When the (100) face of Ag₂Zn₃Ga₂ [C2/m] (17.3 Å film) is calculated with r²SCAN+SOC (remark: doubtful: it includes the strain energy of another functional's geometry), the surface energy per unit area is 0.97 J m-2.
We ran GGA-PBEsol on a neutral Zn vacancy (3-fold site) in MgZn₂WO₆ [R3] (40-atom cell) and found that its net spin magnetisation per cell is 2 μ_B and its max. atomic spin moment m_s is 0.299 μ_B.
When the (001) surface of RbHgBr3 [C2/m] (10.2 Å film) is calculated with rSCAN (remark: doubtful: it includes the strain energy of another functional's geometry), the surface energy per unit area is 0.07 J m-2.
We ran r²SCAN+D3(BJ) on a sheet of InSbSe₃ [Cmc2₁] (1 layer) and found that its cleavage energy E_cl is 0.30 J m-2.
When Mo₆Cr₇ [R3̄m] is calculated with mBEEF, the DOS near E_F (about ±0.4 eV) is 1.044 states/eV per atom.
When CaMg4Pd2 [P42/mnm] is calculated with GGA-PBEsol, the lowest optical-branch frequency at the BZ center (negative for an imaginary mode) is 55.53 cm^-1.
When the (010) face of RbHg₂InTe₄ [I222] (8.8 Å film) is calculated with r²SCAN, the conduction band minimum below the vacuum level is 3.49 eV.
We ran HSE on PbO [P6₃mc] (remark: doubtful: it includes the strain energy of another functional's geometry) and found that its heat of formation is -0.97 eV atom⁻¹. Measurements on PbO (phase not stated) find a formation enthalpy of -215 kJ/mol (298 K).